{"compound": "O vacancy near the interface of the (001) face of monoclinic HfO₂ on amorphous SiO₂", "system": "0.2 Å into the monoclinic HfO2 from interface 1, total charge 0, reaction: the O vacancy + H2 → 2 H on its cations", "method": "r2SCAN+rVV10", "remark": "one path at one site in one model; not checked against measurements", "energy of the initial state relative to the neutral site alone and H2 in the gas [eV]": -0.12, "energy of the transition state relative to the neutral site alone and H2 in the gas [eV]": 0.62, "energy of the final state relative to the neutral site alone and H2 in the gas [eV]": -1.02}
{"compound": "O vacancy near the amorphous SiO₂/amorphous InGaZnO₄ interface (model 2)", "system": "5.4 Å into the amorphous SiO2 from interface 1, total charge 0, reaction: Si-Si + H2 → Si-H + H-Si", "method": "hybrid DFT (HSE06)", "remark": "one path at one site in one model; may include a change elsewhere in the stack; not checked against measurements", "energy of the initial state relative to the neutral site alone and H2 in the gas [eV]": 0.39, "energy of the transition state relative to the neutral site alone and H2 in the gas [eV]": 2.57, "energy of the final state relative to the neutral site alone and H2 in the gas [eV]": -0.07}